Fe6 Sc12 Zn1 in Im-3 / DFT (r2SCAN) / net spin moment 0.45 μ_B/atom
Fe2 Ta1 Ti1 in Fm-3m / DFT (r2SCAN) / net spin moment 0.26 μ_B/atom